{"formula": "BaSrH3Br", "sg": "C2/m", "xc": "r2SCAN", "ε(0)": 11.3}